SnZnNb4C2 (space group P-6m2, hexagonal), neutral antisite Zn on the Sn sublattice, 32-atom cell, from the pure elements by r2SCAN (remark: doubtful) → formation energy E_f -0.42 eV
InCd6CuO8 (space group P-42m, tetragonal), neutral Cd vacancy (site 3 of 3), 32-atom cell, from the pure elements by r2SCAN → formation energy E_f 2.55 eV
LaPdGa (space group P-6m2), neutral H interstitial, 36-atom cell, from the pure elements by r2SCAN → formation energy E_f -0.31 eV
ZnPt2Sc (space group I4/mmm, tetragonal), neutral Zn vacancy, 32-atom cell, from the pure elements by PBEsol → formation energy E_f 1.57 eV
Co5Ge (space group Cmmm, orthorhombic), neutral O interstitial, 36-atom cell, Co-rich by r2SCAN → formation energy E_f 0.67 eV
Ga3In4Ba (space group P4/mmm, tetragonal), neutral antisite Ga on the In sublattice, 32-atom cell, from the pure elements by r2SCAN → formation energy E_f 0.10 eV
MgAgSe2O6 (space group C2/m), neutral O interstitial, 30-atom cell, from the pure elements by PBEsol → formation energy E_f -0.40 eV
La2IrAu3Ga4 (space group P-4m2), neutral Ga vacancy (site 1 of 3), 30-atom cell, from the pure elements by HSE06 (remark: doubtful: it includes the strain energy of another functional's geometry) → formation energy E_f 1.53 eV